Computed values

| compound | system | functional | remark | result |
|---|---|---|---|---|
| InGaZnO4 (amorphous, quench rate = 270 K/ps) | Ga atom (bonded to 4 O; 3.88 Å from the defect) at interstitial H (charge -1; as a hydroxyl; nearest metals Zn at 2.4 Å, Zn at 2.4 Å, In at 2.5 Å, Ga at 2.6 Å and In at 2.6 Å) | LAK on r2SCAN geometries | such values missed their lab check; a learned potential made the glass; metals trap two of the electrons, and in HSE06 such forms are almost never as stable as charge +1 | quadrupole coupling C_Q of ⁷¹Ga -22.6 MHz |
| amorphous Ga2O3 | Ga atom (neighbours O at 1.88, 1.91, 1.97 and 2.35 Å; H at 1.54 Å; nearest metal Ga at 3.08 Å; 1.54 Å from the defect) at an O vacancy holding one H (charge -1; as H on metal; the missing O was bonded to 3 Ga; nearest metals Ga at 1.7 Å, Ga at 1.9 Å, Ga at 2.3 Å, Ga at 3.4 Å and Ga at 3.6 Å) | HSE06 on r2SCAN geometries | such values missed their lab check; a learned potential made the glass; metals trap two of the electrons, and in HSE06 such forms are almost never as stable as charge +1; the sign means little, as η is near 1 | quadrupole coupling C_Q of ⁷¹Ga -32.8 MHz; field-gradient asymmetry η 0.91 |